First-principles data

formula  functional  remark  result
P21/c HfO2(11-1) with a P21/c TaON(11-1) overlayer  r2SCAN+rVV10  -  work of interfacial separation 3.18 J m⁻²; shortest film–substrate distance 1.98 Å; interface dipole potential 0.325 eV
Fd-3m Ge(100) with a R3m ZrCl2(0001) overlayer, fit 2  r2SCAN+rVV10  -  work of interfacial separation 0.245 J m⁻²; shortest film–substrate distance 3.42 Å; interface dipole potential -0.340 eV
Pcca BiGaO3(001) with a P4/mmm TaRu(111) overlayer  r2SCAN+rVV10  this method failed a lab check: work of separation  work of interfacial separation 2.24 J m⁻²
P6/mmm LaCu2(10-10) with a Fm-3m Fe3Si(110) overlayer  r2SCAN+rVV10  -  work of interfacial separation 3.02 J m⁻²; shortest film–substrate distance 2.28 Å; interfacial contact potential 0.742 eV
I4/mmm Ba2SnO4(001) with a Cmcm Sr2Ta2O7(010) overlayer  r2SCAN+rVV10  -  work of interfacial separation 0.687 J m⁻²; shortest film–substrate distance 2.45 Å; interface dipole potential 1.10 eV
I-42d CaGeN2(101) with a P63/mmc Ta4AlC3(0001) overlayer  r2SCAN+rVV10  this method failed a lab check: work of separation  work of interfacial separation 2.50 J m⁻²
P63/mmc C(0001) with an I4/m Nb21S8(110) overlayer  r2SCAN+rVV10  -  work of interfacial separation 1.21 J m⁻²; shortest film–substrate distance 2.29 Å; interfacial contact potential -0.764 eV
Pm-3m YPt3(100) on Pm-3m Cu3Au(100)  r2SCAN+rVV10  -  work of interfacial separation 4.02 J m⁻²; shortest film–substrate distance 2.55 Å; interfacial contact potential 0.548 eV
Fm-3m Pt(110) on P-3m1 La2O3(01-11)  r2SCAN+rVV10  this method failed a lab check: work of separation  work of interfacial separation 1.59 J m⁻²
Cmcm SnSe(010) with a Pm-3m Ca3SnO(100) overlayer  r2SCAN+rVV10  -  work of interfacial separation 0.723 J m⁻²; shortest film–substrate distance 2.20 Å; interface dipole potential -1.68 eV
R-3m Cs2O(0001) on Pm-3m BaSnO3(100), fit 2  r2SCAN+rVV10  -  work of interfacial separation 0.638 J m⁻²; shortest film–substrate distance 3.14 Å; interface dipole potential -2.41 eV
P63/mcm Ti5Si3(10-10) with an Im-3m Li(110) overlayer  r2SCAN+rVV10  -  work of interfacial separation 1.92 J m⁻²; shortest film–substrate distance 2.52 Å; interfacial contact potential -1.34 eV
Fm-3m ErSb(100) with a Fm-3m Au(100) overlayer  r2SCAN+rVV10  -  work of interfacial separation 1.81 J m⁻²; shortest film–substrate distance 2.66 Å; interfacial contact potential 1.02 eV
P21/c La2Si2O7(011) with a Pnma Ru2Si(001) overlayer  r2SCAN+rVV10  this method failed a lab check: work of separation  work of interfacial separation 0.956 J m⁻²
P63/mmc Mg(0001) with a Fd-3m LiZn(111) overlayer  r2SCAN+rVV10  -  work of interfacial separation 0.995 J m⁻²; shortest film–substrate distance 2.60 Å; interfacial contact potential -0.872 eV
P63mc BeO(10-10) with a Fd-3m HfW2(100) overlayer, fit 3  r2SCAN+rVV10  this method failed a lab check: work of separation  work of interfacial separation 1.40 J m⁻²